Computed values

Ti3FeRh2 [#123] / SevenNet-l3i5 (machine-learned potential) (remark: doubtful: it relaxed to a cell whose proportions differ from the given one's by over 8%) / cell volume per atom: 14.3 Å³ per atom
SrHgCu2As2 [#164] / PET-OMat-S (machine-learned potential) / cell volume per atom: 20.5 Å³ per atom